Calculated properties

According to PET-OMAD-S (machine-learned potential), PbSnSeTe [R3m, #160] (2 GPa) (remark: without LO-TO splitting) has a highest phonon wavenumber at q = 0 (without LO–TO splitting) of 129 cm-1.
According to DFT (r2SCAN), lithium indium ditelluride [Fd-3m, #227] (remark: doubtful: it includes the strain energy of another functional's geometry) has a ΔE_f of -0.66 eV atom⁻¹.
At the DFT-PBE level, RbKCa2F6 [Fm-3m, #225] shows an electron effective mass of 0.54 m_e.
At the PBE+D4 level, caesium bismuth bromide [P-3m1, #164] (ε_[1-100] = +1.5%, uniaxial) shows an electron effective mass of 0.38 m_e.